Simulation summary

DFT (r2SCAN) run on rhombohedral Ba3(PO4)2 (R-3m), (01-12)-oriented surface, terminated by BaO over O, from the bulk band edges finished: electron affinity χ = -0.4 eV
hybrid DFT (HSE06) run on orthorhombic Ca2TiO4 (Pnma), Cl substituting for O (Cl(O)), Wyckoff 8d, x = 0.16, y = 0.54, z = 0.28 finished: ε(+/0) − E_v = 4.22 eV, E_c − ε(+/0) = 1.61 eV, ε(0/-) − E_v = 5.64 eV, E_c − ε(0/-) = 0.19 eV
DFT (r2SCAN) run on Pt0.254Ag0.746 (Fm-3m), random-alloy phase finished: cell volume per atom = 17 Å^3/atom
r2SCAN+rVV10 run on BaAg2Te2 (Pnma), neutral Te vacancy, site 4c at 0.31 0.25 0.52, Te-rich finished: unrelaxed E_form = 3.50 eV, change in total magnetic moment = 0.0 μB
DFT (r2SCAN) run on tetragonal LaNiO2 (P4/mmm), (001)-oriented surface, terminated by half a plane of NiO2 over La finished: displacement of surface nickel atoms away from the middle of the slab = -0.20 Å, displacement of surface oxygen atoms away from the middle of the slab = -0.41 Å
hybrid DFT (HSE06) run on Rb2S2 (P-62m), N on S's site, site 2e at 0 0 0.32 finished: ε(+/0) − E_v = 1.31 eV, E_c − ε(+/0) = 1.36 eV
r2SCAN with HSE06 band edges run on Na2HfSi2O7 (P-1), Hf on Na's site, site 2i at 0.26 0.15 0.51 (remark: further charges may be stable) finished: free-to-bound emission linewidth at 300 K (hole capture in charge state +2) = 0.71 eV
r2SCAN+rVV10 run on monoclinic Ba4PdAu (C2/c) finished: centre-to-centre layer separation in the crystal = 9.14 Å, shortest distance between atoms in adjacent layers = 4.61 Å